Calculated properties

DFT (r2SCAN) predicts that monoclinic Cu3PSe2S2 [C2] has a compression modulus of 80 GPa.